amorphous InGaZnO4, O atom (bonded to 2 Ga and 1 Zn; 3.72 Å from the defect) at an O vacancy holding one H (charge +1; as H on metal; the missing O was bonded to 2 Ga and 1 Zn; nearest metals Ga at 1.8 Å, Zn at 1.8 Å, Ga at 2.9 Å, Zn at 3.8 Å and Ga at 3.9 Å) by LAK on r2SCAN geometries (remark: such values missed their lab check; a learned potential made the glass) => quadrupole coupling C_Q of ¹⁷O 4.52 MHz